DFT results

NbRu2Fe (P4/mmm) / r²SCAN (remark: without LO-TO splitting) / highest Γ-point phonon frequency 276 cm⁻¹
β′-Mg9Si5, cadmium atom occupying a magnesium lattice site (4-fold site), sublattice concentration 1/18 / r²SCAN / lattice parameter a 7.138 Å / cell length c 12.30 Å / mean dopant–neighbour distance over the 4 closest atoms 2.756 Å / relative change in volume per atom 0.060 %
(11-20) VMnInF6 surface (P312), film thickness 11.0 Å / HISS (remark: doubtful: the cells may differ in a second way, such as a distortion that only some of them made, so their differences needn't come from the stated change) / calculated band-gap energy 3.71 eV
Hg2Zn3S5 (Cm), Al substituting for Zn (site 3 of 3), 1 in 9 / PBEsol / substitutional energy 0.02 eV
CuSn2 (Fm-3m), (111) surface, 7.4 Å film / HSEsol (remark: doubtful) / near-Fermi-level density of states (DOS, window half-width ≈ 0.2 eV) 0.287 states/eV per atom
(110) ZnRh3Nb2 surface (P4/mmm), film thickness 4.1 Å / PBEsol / work function 4.33 eV
(101) Sn4Cu surface (P4/nbm), film thickness 6.4 Å / r²SCAN+SOC / work function 4.24 eV
Pb2CaBr6 (C2/m), 2D sheet, 1-layer slab / r²SCAN+rVV10 / EA 3.66 eV
TeSe2 (C2), neutral tellurium self-interstitial, 24-atom simulation cell / r²SCAN+D3(BJ) / calculated widest gap in the density of states around EF 0.497 eV / calculated HOMO-LUMO gap 0.497 eV
(110) Ni4Ru surface (I4/m), film thickness 7.9 Å / r²SCAN+rVV10 / work function 4.70 eV
ZnNa2GeO4 (Pc), sulfur atom occupying an oxygen lattice site (site 1 of 4), sublattice concentration 1/16 / optB88-vdW / calculated widest gap in the density of states around EF 2.483 eV / calculated HOMO-LUMO gap 2.483 eV
(101) Ga3NbTi4 surface (I4/mcm), film thickness 11.2 Å / r²SCAN (remark: doubtful) / surface energy 1.97 J m⁻²